As measured, unstrained Cl2Sr (Fm-3m) has a band gap of 7.5 eV. With evGW0@r²SCAN, we obtain for cubic Cl2Sr (-0.8% uniaxial strain along [110]) a theoretical min. direct gap of 8.597 eV.

Calculations on CsHO (Cmc21) (on the lattice of RbHO) with GW (G₀W₀@HSE06) yield a theoretical min. direct gap of 6.359 eV.

Calculations on Cd2MgO6W (R3, No. 146) (at 10 GPa) with r²SCAN yield a theoretical min. direct gap of 3.205 eV.

With r²SCAN50, we obtain for As2In5NP2 (R3m, No. 160) (-2.4% biaxial strain in the (0001) plane) a theoretical min. direct gap of 1.296 eV, an E_strain of 14.73 meV/atom and a mean biaxial stress (tension positive) of -4.268 GPa.

With r²SCANh, we obtain for AsB4P2Sb (P3m1, No. 156) a theoretical min. direct gap of 1.801 eV.

With HSE, we obtain for NaLi2AcP2 (P-3m1) (-1.5% biaxial strain in the (0001) plane) a theoretical min. direct gap of 1.774 eV.

Calculations on CsBaCO3F (P-6m2) with HSE yield a theoretical min. direct gap of 5.904 eV.

With DD-PBE0, we obtain for N2TiZn (I-42d, No. 122) (+1.12% shear strain between [001] and [100]) a theoretical min. direct gap of 3.551 eV.